Computed values

According to PET-OMat-S (machine-learned potential), tetragonal PdV2Si2 [P4/mbm] (under biaxial strain of -1.5% in the (001) plane) has a volume of 13 Å³/atom.
According to PBEsol, orthorhombic Ga4AgCu3Pt8 [Immm] (under 2.5 GPa pressure) has a theoretical band gap of 0.0 eV.
According to GW (G0W0 from r²SCAN), triclinic ordered AgInSe1.25S0.75 [P1] (under biaxial strain of -2% in the (001) plane) has a theoretical band gap of 1.0 eV.
According to GW (G0W0 from HSE06), In2Ga2B4AsP7 [P1] (P1 order with 25% unlike pairs) has a theoretical band gap of 0.9 eV.